DFT results

formula & space group & theory & C44 [GPa] & νH & polycrystalline longitudinal elastic wave velocity vl [km s⁻¹] & polycrystalline shear wave velocity [km s⁻¹] & Debye temperature from elastic constants [K] \\
\hline
NbIrCuAl & #131 & PET-OMat-S (machine-learned potential) & 83.63 & 0.385 & 4.907 & 2.125 & 289.9 \\